Simulation summary

When an O atom (bonded to 3 In; 3.21 Å from the defect) at an O vacancy (charge 0; the missing O was bonded to 2 In and 1 Ga; nearest metals In at 1.4 Å, Ga at 1.7 Å, In at 2.2 Å, Ga at 3.7 Å and Ga at 3.7 Å) in InGaZnO$_{4}$ in the amorphous state is calculated with HSE06 on r2SCAN geometries (remark: such values missed their lab check; a learned potential made the glass), the quadrupole coupling C_Q of ¹⁷O is 5.04 MHz.